## perovskite KNbO3, (111) film at -2% biaxial strain, space group R3m, pseudocubic axes a ≤ b ≤ c
GGA-PBEsol results
remark: not checked against measurements
mean polar displacement of Nb along a: 0.093 Å
mean polar displacement of Nb along b: 0.093 Å
mean polar displacement of Nb along c: 0.093 Å